First-principles data

c-BN, As_N, N_defect = 1E+20 cm-3, zero defect charge by r2SCAN + T-matrix and Boltzmann transport (remark: this method missed its lab check) → average phonon-defect scattering rate at 3 THz due to the mass difference only 0.65 ns⁻¹, average phonon-defect scattering rate at 4 THz due to the mass difference only 2.5 ns⁻¹, average phonon-defect scattering rate at 6 THz due to the mass difference only 26 ns⁻¹, average phonon-defect scattering rate at 8 THz due to the mass difference only 280 ns⁻¹, average phonon-defect scattering rate at 12 THz due to the mass difference only 140 ns⁻¹, average phonon-defect scattering rate at 16 THz due to the mass difference only 71 ns⁻¹
water-induced In–P bond scission in aqueous InCl2(H2O)-PH2 (a molecular model of InP), neat H₂O, hydrolytic route, 3 added explicit H₂O by ωB97M-V/SMD//B3LYP-D4 (remark: this method missed its lab check; includes the metal's uptake of water; the metal may hold too few waters) → Gibbs free energy of the reactant complex relative to the separated reactants at 25 °C 5.6 kJ mol⁻¹, ΔG(TS1) vs. separated reactants (H transfer, 25 °C) 85.8 kJ mol⁻¹, ΔG of INT relative to isolated reactants at 25 °C (bond uncleaved, no new non-water ligand on the metal) 29.1 kJ mol⁻¹, ΔG‡(TS2) with respect to the separated reactants for In–P bond scission at 25 °C 37.6 kJ mol⁻¹, ΔG of the product complex vs. separated reactants (25 °C) 32.7 kJ mol⁻¹
monoclinic As2Se3, In_As, occupying 4e with 3 Se neighbours at an average 2.42 Å by DD-RSH-CAM (remark: a lower state may be missing; a charge may not be stable) → ZPL energy for hole capture by the -1 charge state 1.97 eV, Franck-Condon shift dFC for capture of a hole by a center of charge -1 0.57 eV, mean phonon energy of the q → q + 1 hole-capture transition with q = -1 13 meV, lower limit of the Huang-Rhys parameter for hole capture at q = -1 44.5, classical nonradiative hole-trapping barrier (defect charge -1 before capture) 0.85 eV, PL peak position for radiative hole capture by the -1 charge state 1.40 eV
gaseous GaCl3(NH3), name: amminetrichlorogallium by PBE0-D3(BJ)//ωB97X-D3(BJ) (remark: not checked against measurements) → vertical ionization potential 10.55 eV, adiabatic ionization energy (AIE) 10.05 eV, vertical first electron affinity 0.26 eV, adiabatic electron affinity (optimised anion fragmented but still loosely held together) 0.91 eV, vertical electron detachment energy of the weakly bound anionic fragment complex 3.47 eV